{"compound": "ScAg2Sn", "space_group": "P4/mmm", "method": "DFT-r2SCAN", "bulk modulus B [GPa]": 87}
{"compound": "Zr7Pt3", "space_group": "P63mc", "method": "DFT-r2SCAN", "bulk modulus B [GPa]": 114}
{"compound": "SrAg2", "space_group": "Imma", "method": "DFT-PBEsol", "bulk modulus B [GPa]": 51}
{"compound": "CaSn2As2", "space_group": "R-3m", "method": "r²SCAN+rVV10", "bulk modulus B [GPa]": 50}
{"compound": "Na2Te2O5", "space_group": "C2/c", "method": "DFT-r2SCAN", "bulk modulus B [GPa]": 34}
{"compound": "CaB2C6", "space_group": "Fmm2", "method": "DFT-r2SCAN", "bulk modulus B [GPa]": 139}
{"compound": "C14 MoFe2", "method": "DFT-r2SCAN", "bulk modulus B [GPa]": 203}
{"compound": "YZr2Ga", "space_group": "P4/mmm", "method": "r²SCAN+rVV10", "bulk modulus B [GPa]": 83}
{"compound": "LuNiO3", "space_group": "Pnma", "method": "DFT-r2SCAN", "bulk modulus B [GPa]": 208}
{"compound": "Ca3SiO5", "space_group": "P63mc", "method": "DFT-r2SCAN", "bulk modulus B [GPa]": 105}
{"compound": "Ni2Si3", "space_group": "Pnma", "method": "DFT-r2SCAN", "bulk modulus B [GPa]": 142}
{"compound": "Cu2GeTe2S", "space_group": "Cc", "method": "DFT-r2SCAN", "bulk modulus B [GPa]": 60}
{"compound": "Li2CuO2", "space_group": "Immm", "method": "r²SCAN+U", "bulk modulus B [GPa]": 100}
{"compound": "HfVGa", "space_group": "I4/mmm", "method": "r²SCAN+rVV10", "bulk modulus B [GPa]": 128}
{"compound": "FeZr11Sn4O32", "space_group": "P1", "method": "DFT-r2SCAN", "bulk modulus B [GPa]": 194}
{"compound": "K-phase YSiO2N", "space_group": "C2/c", "method": "DFT-r2SCAN", "bulk modulus B [GPa]": 126}